DFT results

1. Sr2LuUO6 in Fm-3m: r2SCAN+U net magnetic moment μ 0.00 μ_B/atom
2. LiLa2IrO6 in P21/c: r2SCAN net magnetic moment μ 0.00 μ_B/atom
3. Rb4RhTeCl12 in P4/mmm: r2SCAN+rVV10 net magnetic moment μ 0.04 μ_B/atom
4. Nb6Mo5Fe in Immm: r2SCAN net magnetic moment μ 0.00 μ_B/atom
5. Y12Fe6In in Im-3: r2SCAN net magnetic moment μ 0.47 μ_B/atom
6. V4Mn5Ru in P4/mmm, tetragonal: r2SCAN net magnetic moment μ 0.42 μ_B/atom
7. BaCuCrF7 in Cc, monoclinic: r2SCAN+U net magnetic moment μ 0.20 μ_B/atom
8. Tl2MgCoF6 in Fm-3m, cubic: r2SCAN+U net magnetic moment μ 0.00 μ_B/atom
9. PuAuSbH in P4/nmm: r2SCAN net magnetic moment μ 0.00 μ_B/atom
10. V4W3Cr2 in C2/m, monoclinic: r2SCAN net magnetic moment μ 0.00 μ_B/atom
11. alpha-neptunium: r2SCAN net magnetic moment μ 0.00 μ_B/atom
12. Ti3V2Ge3 in P6_3/mcm, hexagonal: r2SCAN net magnetic moment μ 0.00 μ_B/atom